Calculated properties

Task: estimate the DFT (r2SCAN) result for an O atom (bonded to 1 In and 2 Ga; 2.62 Å from the defect) at an O vacancy holding one H (charge -1; as H on metal; the missing O was bonded to 3 In; nearest metals In at 1.9 Å, In at 1.9 Å, In at 2.0 Å, Zn at 2.9 Å and Ga at 3.5 Å) in amorphous InGaZnO4 quenched at 3 K/ps (remark: such values missed their lab check; a learned potential made the glass; metals trap two of the electrons, and in HSE06 such forms are almost never as stable as charge +1; includes a lasting rearrangement of the glass).
Answer: ¹⁷O C_Q 5.29 MHz and quadrupole asymmetry parameter η 0.72

Q: What does r2SCAN with semicore states give for an O atom (bonded to 3 In and 1 Zn at 2.07 to 2.29 Å) in amorphous In-Ga-Zn oxide (In:Ga:Zn = 5:1:3) (defect-free, quenched sample 2) (remark: such values missed their lab check; a learned potential made the glass)?
A: The ¹⁷O C_Q is 2.56 MHz.

Task: estimate the HSE06 on r2SCAN geometries result for an O atom (bonded to 2 In and 2 Ga at 1.90 to 2.33 Å) in amorphous In-Ga-Zn-O (In:Ga:Zn = 4:1:1) (pristine, quenched model 4) (remark: such values missed their lab check; a learned potential made the glass).
Answer: ¹⁷O C_Q -2.41 MHz

Q: What does LAK on r2SCAN geometries give for an O atom (bonded to 3 In and 1 Zn; 2.84 Å from the defect) at an O vacancy (charge +2; the missing O was bonded to 1 In, 1 Ga and 2 Zn; nearest metals Zn at 1.7 Å, Zn at 2.1 Å, Ga at 2.3 Å, In at 2.7 Å and Zn at 3.1 Å) in amorphous In-Ga-Zn-O (In:Ga:Zn = 1:1:4) (remark: such values missed their lab check; a learned potential made the glass)?
A: The ¹⁷O C_Q is 2.06 MHz.